DFT results

TASK predicts that As on Ga's site with added H near the interface of Al2O3 on As-terminated In0.5Ga0.5As(001) (5.5 Å deep in In0.5Ga0.5As, interface 1, top As-terminated In0.5Ga0.5As(001)/Al2O3 interface) (remark: one site in one model; a metastable level in HSE06; the passivant doesn't stay bonded at the defect; the same calculation in HSE06 missed its lab check) has an ε(+1/0) − E_VBM, In0.5Ga0.5As of 0.64 eV.